formula & case & theory & remark & electron affinity (EA) [eV] \\
\hline
Ga$_2$AlIn$_3$Se$_6$ & atomically thin sheet & PW91 & doubtful & 4.1 \\
ferric chloride & atomically thin sheet & r²SCAN & not the ground state & 6.5 \\
CuInS2 & sheet & HSEsol & - & 4.3 \\
PtTe2 & sheet & revPBE & - & 3.9 \\